Formula; Space group; Method; Wavelength (dip in reflectance) [nm]; Reflectance (dip in reflectance) [%]
AuTe3Y4; Cmmm; r2SCAN+rVV10; 410; 26
CFLa2; R3m; r2SCAN meta-GGA; 400; 34
HfZnZr2; P4/mmm; r2SCAN meta-GGA; 460; 43
BaGaN; Pmma; r2SCAN+rVV10; 440; 22
P3STh4; R-3m; r2SCAN meta-GGA; 500; 16
Pd9YZn2; P4/mmm; r2SCAN meta-GGA; 610; 51
BaAgIn3; I4mm; r2SCAN meta-GGA; 530; 53
GaMnRhZn; F-43m; r2SCAN meta-GGA; 420; 34
AgGe4Sr2Zn3; P-4m2; r2SCAN meta-GGA; 580; 44
BaS4Zr2; Cmcm; r2SCAN meta-GGA; 440; 21
GePtSr; I41md; r2SCAN meta-GGA; 570; 43
Mg2Pd3Si; Cmmm; r2SCAN meta-GGA; 460; 34